Q: What does HSE06-D3(BJ)//r2SCAN+rVV10 give for the reaction O-H* + SiMe4 → O-SiMe3* + CH4 (first ligand exchange) on OH-terminated amorphous SiO2 (4.1 OH nm⁻²) (simulation cell of area 1.45 nm²) (remark: r2SCAN+rVV10 missed its lab check on barriers; one patch of a glass that a learned potential made; the reference surface relaxed to a lower form)?
A: The activation barrier (from the adsorbed state) is 1.71 eV, the transition-state energy (relative to the separated reactants) is 0.99 eV, the reverse barrier (from the adsorbed products) is 2.78 eV and the overall barrier (largest rise from any state to a later one, desorption included) is 1.71 eV.